Simulation summary

amorphous InGaZnO4 (cooled at 3 K/ps), Ga atom (bonded to 4 O at 1.81 to 1.97 Å) (the lower in coupling of 2 such), defect-free, quenched sample 2
functional: r2SCAN
remark: such values missed their lab check; a learned potential made the glass
quadrupole coupling C_Q of ⁷¹Ga: -26.6 MHz
field-gradient asymmetry η: 0.87